DFT results

r2SCAN+rVV10 run on sulfuryl difluoride (SO2F2) [Fmm2] finished: heat of formation = -1.7 eV per atom
r²SCAN run on CrVN [P4/nmm] finished: heat of formation = -0.8 eV per atom
r²SCAN run on monoclinic MoO2 [P21/c] finished: heat of formation = -2.1 eV per atom; vs observed: formation enthalpy -590 kJ/mol (monoclinic, 298 K)
r2SCAN+rVV10 run on Li2PmTl [Fm-3m] finished: heat of formation = -0.3 eV per atom
r2SCAN+rVV10 run on Ni2GeTe5 [R-3m] finished: heat of formation = -0.2 eV per atom
r²SCAN run on BaCoGaN2 [P21/c] finished: heat of formation = -0.1 eV per atom
r²SCAN run on FeCo2Ga4 [P4/mmm] finished: heat of formation = -0.1 eV per atom
r²SCAN run on YFe2BeSi [I4mm] finished: heat of formation = -0.3 eV per atom